DFT results

LDA run on LiCuIn2Se4 [I-42m] (remark: doubtful: it includes the strain energy of another functional's geometry) finished: energy of formation = -0.6 eV/atom
GLLB-SC run on Cs2TlAlCl6 [Fm-3m], -0.75% biaxial strain in the (111) plane (remark: doubtful) finished: mean electron mass = 0.49 m_e
r2SCAN+D3(BJ) run on Ga4Se3S [Cm], +0.75% shear strain between [010] and [100] finished: hole mass (harmonic mean over directions) = 0.359 m_e, energy relative to the unstrained cell = 0.054 meV/atom, shear stress = 0.088 GPa
HSE06+D3 run on rhombohedral S [R-3] finished: calculated band gap = 3.4 eV; vs experimental value: S (Fddd): band gap = 2.5 eV
MACE-MPA-0+D3(BJ) (machine-learned potential) run on TiZrHf4S2Se10 [P1], +2% biaxial strain in the (001) plane finished: energy relative to the unstrained cell = 4.931 meV/atom, mean in-plane stress, positive in tension = 1.593 GPa
r2SCAN+D3(BJ) run on C4H8N2O2Te [P-1] finished: calculated smallest direct gap = 2.276 eV
r2SCAN+D3(BJ) run on Sc3SiS2 [Immm], +1% biaxial strain in the (001) plane finished: density of states within about 0.2 eV of the Fermi level = 0.290 states/eV per atom, energy relative to the unstrained cell = 2.338 meV/atom, mean in-plane stress, positive in tension = 1.997 GPa
AM05 run on Cu2Au2La [I4/mmm] finished: calculated band gap = 0.0 eV